First-principles data

## zinc-blende GaP (F-43m)
phonons at Γ and the response to a field (r2SCAN+rVV10) results
static permittivity, as AMSET was given it: 11.3
polar phonon's effective energy: 50 meV

## orthorhombic Ti3Mn (010) surface (Immm), NM calculation
r2SCAN meta-GGA results
surface energy: 2.3 J/m²

## hexagonal Ta2CuGa3 (P63/mmc)
r2SCAN meta-GGA results
calculated band gap: 0.0 eV

## tetragonal PbSi3 (P-4m2)
r2SCAN meta-GGA results
net moment: 0.0 μB per atom

## tetragonal Ni5Pd4 (I4/mmm)
r2SCAN meta-GGA results
density: 10.49 g/cm³
energy above competing phases: 31 meV/atom
cohesive energy: 4.39 eV/atom
states at Fermi level: 1.12 per eV per atom

## tetragonal Pt5ZnAs (P4/mmm)
r2SCAN meta-GGA results
volume: 16 Å³ per atom

## tetragonal Cu2CdGeTe4 (I-42m)
HSE06 hybrid DFT results
volume: 29 Å³ per atom

## UCo2Ge2 (I4/mmm), (103) surface
r2SCAN meta-GGA results
surface energy: 1.4 J/m²